Computed values

| compound | case | theory | remark | quadrupole coupling C_Q of ¹⁷O [MHz] |
|---|---|---|---|---|
| a-InGaZnO4 (cooling rate 3 K/ps) | O atom (bonded to 1 In and 3 Zn; 3.50 Å from the defect) at an O vacancy (charge 0; the missing O was bonded to 1 In, 1 Ga and 2 Zn; nearest metals Ga at 1.7 Å, Zn at 1.7 Å, In at 2.6 Å, Zn at 2.8 Å and Ga at 3.7 Å) | HSE06 on r2SCAN geometries | such values missed their lab check; a learned potential made the glass | 2.61 |